Simulation summary

compound	symmetry	method	bulk modulus B [GPa]
AsP	C2/m	r²SCAN+rVV10	28